First-principles data

Within rev-vdW-DF2, CH3N(CH2)CHC(CH2)O adsorbed on Cu(111) is found to have a nearest surface Cu distance from adsorbate C of 2.08 Å, a nearest surface Cu distance from adsorbate O of 2.02 Å, a r_max(C–C), adsorbate-internal bonds of 1.46 Å, a C–O bond distance in the adsorbate of 1.30 Å and a longest C-N bond length in the adsorbate of 1.45 Å.